1. SnZn₃Pt₃Sb in Pmm2, (100) biaxial strain, ε = -0.75%: DFT (PBE) electronic DOS in a window of about ±0.2 eV centered on the Fermi energy 0.302 states/eV per atom, E_strained − E_unstrained 0.836 meV per atom, average in-plane stress (tensile positive) -0.982 GPa
2. ZnHgCd₂S₄ in P3m1, (0001) biaxial strain, ε = -1.6%: HSE06@PBE theoretical Eg 1.5 eV